First-principles data

Within Boltzmann equation in r²SCAN, Y₂SiSe (I4₁/amd) is found to have a relative coherence contribution to the lattice thermal conductivity at 300 K (BTE, r2SCAN) of 1.36 % and a r2SCAN BTE mode-averaged phonon linewidth normalized by frequency at 300 K of 0.48 %.
Ga2SbP (I-42d) was studied in Boltzmann equation in r²SCAN+rVV10, where its relative coherence contribution to the lattice thermal conductivity at 300 K (BTE, r2SCAN) equals 1.00 %, its ratio of maximum to minimum directional lattice thermal conductivity at 300 K from the Boltzmann transport equation with the r2SCAN functional equals 1.13, its κ_lat along the lowest-conductivity axis (T = 300 K, BTE, r²SCAN) equals 25.09 W m-1 K-1, its r2SCAN BTE mode-averaged phonon linewidth normalized by frequency at 300 K equals 0.50 % and its average lattice thermal conductivity at 300 K (r2SCAN+rVV10) equals 27.2 W m-1 K-1.